Within HSE06 ΔSCF on r²SCAN+rVV10 geometries, a surface Hf atom (bonded to 6 O, and to O of the adsorbate; 1.3 Å below the adsorbate-free surface's top heavy atom; one of 2 alike) beside intact adsorbed Si(OEt)4 on bare, unpassivated (-111) surface of the monoclinic polymorph of HfO2 (at a coverage of 0.76/nm²) (remark: its lab check passed, but had no case like this; its calibration, in a metal, may not carry over; less sure for a transition metal in a compound) is found to have a BE(Hf 4f7/2) relative to E_vac of the surface prior to adsorption (single-line experimental calibration) of 21.78 eV.